DFT results

We ran PBEsol on a neutral silicon vacancy defect (Vac_Si) (site 4 of 4) in orthorhombic Si₂CGe [Pmc2₁] (cell size N_atoms = 32) and found that its density of states within about 0.4 eV of the Fermi level is 0.203 states/eV per atom.

When Te substituting for As in In5GaAsSb5 [P3m1] (1 in 4) is calculated with PET-OMat-S+D3(BJ) (machine-learned potential), the substitution energy is -0.2 eV.

We ran HSE06 on the (100) surface of tetragonal Cs₂VF₄ [I4/mmm] (film thickness 10.6 Å) (remark: not the ground state) and found that its surface energy is 0.4 J/m².

We ran r2SCAN on a neutral copper vacancy defect (Vac_Cu) in orthorhombic Y₅Co₂Cu [Fmmm] (cell size N_atoms = 32) and found that its mean outward shift of the defect site's first shell of neighbours is 0.044 Å and its largest shift of a host atom is 0.162 Å.